Computed values

r2SCAN molecular dynamics predicts that one impact of a neutral 25 eV O atom on restructured a-Si₃N₄ with NH₂ and NH (incident along the normal, on a line that passes 1.12 Å from N 4.2 Å below the top and 0.41 Å from Si 5.2 Å below the top, slab at 0 K, depths below the host's highest atom, negative above it) (remark: one trajectory, not a mean; a learned potential made the glass) has a kinetic energy of the projectile (at 22.2 fs) of 25.79 eV, a kinetic energy of the projectile (at 25.7 fs) of 25.13 eV, a kinetic energy of the projectile (at 31.1 fs) of 7.20 eV, a kinetic energy of the projectile (at 37 fs) of 7.05 eV, a kinetic energy of the projectile (at 65.2 fs) of 3.10 eV and a kinetic energy of the projectile (at 123.9 fs) of 0.40 eV.
r2SCAN molecular dynamics predicts that one impact of a neutral 25 eV Ar atom on α-quartz SiO2(0001) with 9.7 geminal silanols per nm², after adding 5.6 HCl per nm² (incident along the normal, aimed at a point 0.1 Å from the highest Si atom, on a line that passes 1.22 Å from Cl 0.6 Å above the top and 0.10 Å from Si 1.1 Å below the top, slab at 0 K, depths below the host's highest atom, negative above it) (remark: the total energy wasn't well conserved; one trajectory, not a mean) has a kinetic energy of the projectile (at 1.2 fs) of 25.01 eV, a kinetic energy of the projectile (at 7.1 fs) of 24.90 eV, a kinetic energy of the projectile (at 13 fs) of 24.05 eV, a kinetic energy of the projectile (at 19 fs) of 20.16 eV, a kinetic energy of the projectile (at 24.1 fs) of 14.71 eV and a kinetic energy of the projectile (at 26.9 fs) of 12.78 eV.